Within MACE-MPA-0 (machine-learned potential), Ni₉Pd₂Co (I4/mmm) (ordering with I4/mmm symmetry, 56% of pairs unlike) is found to have a ΔEf of 0.0 eV atom⁻¹.

AgSc₅Se₈ (I-4) was studied in vdW-DF2 (remark: doubtful: it includes the strain energy of another functional's geometry), where its ΔEf equals -1.5 eV atom⁻¹.

Within PBEsol, Sn₃Ni₇ (C2/m) is found to have a ΔEf of -0.2 eV atom⁻¹.

Within LDA, C10H8Br2Cl2Sb2Pt (P-1) (remark: doubtful: it includes the strain energy of another functional's geometry) is found to have a ΔEf of 0.1 eV atom⁻¹.

NbTaO₄ (Pmn2₁) was studied in r2SCAN, where its ΔEf equals -2.8 eV atom⁻¹.

Within HSE06, SnHgAg₂Se₂Te₂ (C2) is found to have a ΔEf of -0.3 eV atom⁻¹.

ZnN₃ (P2₁/c) was studied in PET-OMat-S+D3(BJ) (machine-learned potential), where its ΔEf equals 0.3 eV atom⁻¹.

Within PBEsol, AgAuMg (I4mm) is found to have a ΔEf of -0.3 eV atom⁻¹.